First-principles data

DFT-PBEsol predicts that Mg2NbO3 (space group #164) (keeping the Mg2VO3 lattice) has a density of states within about 0.2 eV of the Fermi level of 0.155 states/eV per atom.